Computed values

formula & system & method & remark & result \\
\hline
Ti3AlC(001)/a-HfO2/Ti3AlC(001) MIM structure & O on C's site (2.0 Å into the electrode from the electrode's outer plane; nearest its centre are O at 0.0 Å, Ti at 2.1 Å and Ti at 2.1 Å) in a stack & PBEsol on r²SCAN geometries & atoms' shifts narrowly missed their lab check; one small model of the interface; the stack's own moments are left out & initial-state C 1s BE with the defect minus that without it, for one atom 4.1 Å from the defect center 0.02 eV \\
4H-SiC with SiO2 films on its polar faces (model 2) & C dangling bond (backed by three Si, a C adatom over a second-layer C) with added H (charge +2; 0.5 Å into the amorphous SiO2 from the interface at the Si face (0001) of 4H-SiC; nearest its centre are C at 0.5 Å, H at 0.5 Å and C at 2.0 Å) in a stack & PBEsol on HSE06 geometries & atoms' shifts narrowly missed their lab check; one small model of the interface; the defect has rebonded away from its first site & initial-state C 1s BE with the defect minus that without it, for one atom 0.5 Å from the defect center 2.03 eV; initial-state C 1s BE with the defect minus that without it, for one atom 2.0 Å from the defect center 3.38 eV; defect-induced Si 2p core-level binding energy shift (initial-state approximation, mean of 2 atoms at 2.2 Å from the defect centre) 1.48 eV; initial-state Si 2p BE with the defect minus that without it, for one atom 2.7 Å from the defect center 1.80 eV; defect-induced O 1s core-level binding energy shift (initial-state approximation, single atom at 3.3 Å from the defect centre, lower-valued of 2 groups there) 0.67 eV; average initial-state O 1s BE shift due to the defect for the 2 atoms in the higher-valued of 2 groups 3.3 Å from its center 0.82 eV \\